First-principles data

Within RPBE, the (10-10) surface of PdAuSn2 (P-3m1) is found to have a work function φ of 4.13 eV. Within r2SCAN, Hg12Cd11VO24 (C2/m) is found to have a calculated VBM–CBM gap of 0.00 eV. Interstitial N in Cu5Ge2 (Cmcm) was studied in r2SCAN, where its volume change on inserting one N atom equals 9.9 Å3 and its change in total magnetization of the cell upon insertion of one N atom equals 0.00 μ_B. Within r2SCAN, ScGdO₃ (Ibca) is found to have a bulk modulus B_0 of 156 GPa.